Formula  Symmetry  System  Theory  Result
TiMo2Ge6  C222  neutral Ti-on-Ge antisite (next to 5 Ge, 2 Mo and 3 Ti), 36-atom cell  GGA-PBEsol  D(E) averaged from about 0.4 eV below to about 0.4 eV above EF 0.408 states/eV per atom
Cu14ZnGe  Amm2  neutral Va_Cu defect (site 2 of 7), 48-atom host supercell  HSE12s  D(E) averaged from about 0.4 eV below to about 0.4 eV above EF 0.230 states/eV per atom
La3IrIn3Sn2  P-62m  -  r2SCAN+SOC  D(E) averaged from about 0.4 eV below to about 0.4 eV above EF 0.371 states/eV per atom
ZrNbNi2Ge4  P4mm  neutral Va_Ge defect (site 1 of 3), 32-atom host supercell  GGA-PBEsol  D(E) averaged from about 0.4 eV below to about 0.4 eV above EF 0.662 states/eV per atom; net spin magnetisation per cell 0.000 μ_B; maximum atom-resolved spin moment 0.000 μ_B